compound  space group  system  method  remark  result
ScPd2Zn3  P6/mmm  -  r2SCAN  -  electronic DOS in a window of about ±0.4 eV centered on the Fermi energy 0.516 states/eV per atom
FeCoSi  Pnma, no. 62  (010)-oriented surface, 7.4 Å thick film  r2SCAN  doubtful: it includes the strain energy of another functional's geometry  surface energy 1.63 J m⁻²